PBEsol predicts that monoclinic Ag2CuRbTeSe [Cm] has a vL (polycrystal) of 2.269 km/s, a transverse sound velocity vt of the polycrystalline aggregate of 1.304 km/s and a Debye temperature from elastic constants of 137.5 K.
HSE06 gives BeCd4Se3Te2 [Imm2] (at 3 GPa) (remark: without LO-TO splitting) a highest phonon wavenumber at q = 0 (without LO–TO splitting) of 465 1/cm.
PBEsol+DMFT gives tetragonal ordered Hf2.5Ti0.5Sn [I4/mmm] a largest screened d-shell local moment in the paramagnetic phase of 0.415 μB, a highest instantaneous on-site magnetic moment of the d electrons of 1.669 μB and a quasiparticle mass renormalization of 1.111.
TM predicts that WC-type HfS has a DOS near EF (about ±0.2 eV) of 0.061 states/eV per atom.
r²SCAN gives tetragonal AgNaBeSiSe4 [I-4] (-2.4% uniaxial strain along [110]) a theoretical band gap of 2.06 eV.
HSE06 predicts that orthorhombic Ag2O3 [Fdd2] (+1.5% uniaxial strain along [001]) has a theoretical minimum direct band gap of 2.152 eV, a strain energy of 0.342 meV atom⁻¹ and an applied uniaxial stress (σ > 0 for tension) of 0.587 GPa.
r²SCAN gives orthorhombic Ga2InZnLa [Imm2] (on the lattice of LaAuInGa2) a DOS near EF (about ±0.2 eV) of 0.273 states/eV per atom, a direction-averaged Drude plasma frequency of 3.527 eV and a direction-averaged ρλ of 29.73 10⁻¹⁶ Ω m².
PBEsol predicts that triclinic CaBa2B2Te2Se4 [P-1] has a relative permittivity εr (electronic contribution, averaged over directions) of 6.511 and a polarization-averaged long-wavelength refractive index of 2.552.